Calculated properties

Q: What does rVV10 give for a 2D form of plumboselite (Pb$_{3}$SeO$_{5}$) (1 layer thick)?
A: The conduction band minimum below the vacuum level is 2.67 eV.

Task: estimate the MS-PBEl result for neutral interstitial Au (Au$_\text{i}$) in orthorhombic Au1 Mg5 Zn2 in Fmmm (32-atom simulation cell, with respect to the elemental phases) (remark: doubtful: it includes the strain energy of another functional's geometry).
Answer: E$_{form}$ 0.15 eV

Task: estimate the rVV10 result for 1T-PtS$_{2}$.
Answer: bulk modulus B 54 GPa

Task: estimate the r2SCAN result for a (11$\bar{2}$0)-oriented surface of hexagonal Ni2 Sb1 Sn1 in P$\bar{6}$m2 (5.9-Å-thick slab).
Answer: density of electronic states g(E) within roughly 0.2 eV on either side of the Fermi level 0.494 states/eV per atom

Task: estimate the HSE06 result for a substitutional Al impurity at the Cu site (Al$_\text{Cu}$) in a sheet of Cr1 Cu2 Se4 (1/8 substitution) (remark: doubtful).
Answer: IP 5.86 eV

Task: estimate the HSE06 result for the (010) surface of MgCd3Te4 in Cm (11.5 Å film).
Answer: surface energy γ 0.23 J m⁻²

Task: estimate the r2SCAN+rVV10 result for BaLa2Co in P-3m1.
Answer: cell volume per atom 35.9 Å³ per atom

Task: estimate the AM05 result for a neutral Ag antisite on the Sn site (Ag$_\text{Sn}$) (site 1 of 2) in tetragonal Ag12 Ga1 Sn3 in P4/mmm (32 atoms per supercell).
Answer: density of electronic states g(E) within roughly 0.4 eV on either side of the Fermi level 0.310 states/eV per atom

Task: estimate the PBEsol result for a (010)-oriented surface of monoclinic O2 Sr1 in C2/c (5.7-Å-thick slab).
Answer: IP 2.78 eV

Q: What does LDA give for a neutral Te-on-Y antisite (next to 3 In, 2 Te and 10 Y) in Y10In3Te3 in P-62m (32-atom cell)?
A: The density of electronic states g(E) within roughly 0.4 eV on either side of the Fermi level is 0.890 states/eV per atom.

Task: estimate the PBEsol result for a (100)-oriented surface of orthorhombic Ta1 Ti3 W4 in Cmm2 (6.3-Å-thick slab).
Answer: density of electronic states g(E) within roughly 0.2 eV on either side of the Fermi level 1.397 states/eV per atom

Task: estimate the PBEsol result for a (001)-oriented surface of tetragonal O4 Si1 Ti1 in P$\bar{4}$2$_{1}$m (5.7-Å-thick slab).
Answer: conduction band minimum below the vacuum level 4.90 eV

Q: What does PET-OMat-S (machine-learned potential) give for tetragonal Co1 Ga3 Ni1 Ru1 in I4/mmm?
A: The cell volume per atom is 12.8 Å³ per atom.

Task: estimate the PBEsol+DMFT result for Mo3VSe4Te4 in P3m1.
Answer: long-time d-shell moment in the paramagnet (maximum over sites) 0.701 μB and largest instantaneous d-shell moment m$_{inst}$ 1.947 μB

Q: What does r2SCAN give for neutral interstitial Mg (Mg$_\text{i}$) in rhombohedral Ga5 Mg6 N1 in R$\bar{3}$c (24 atoms per supercell)?
A: The density of electronic states g(E) within roughly 0.4 eV on either side of the Fermi level is 0.291 states/eV per atom.

Q: What does PET-OMAD-S (machine-learned potential) give for orthorhombic Ag1 Pt5 Rh3 in Fmm2?
A: The cell volume per atom is 14.6 Å³ per atom.